{"compound": "Na2Y2B2TeO10", "space_group": "P21/c", "method": "HSE06", "calculated minimum direct band gap [eV]": 5.09}
{"compound": "Ag2W2O7", "space_group": "P-1", "method": "HSE06", "calculated minimum direct band gap [eV]": 2.87}